We ran LDA on CrPt5 (P4/mmm) (+1% biaxial strain in the (001) plane) (remark: doubtful) and found that its net magnetic moment μ is 0.00 μB per atom.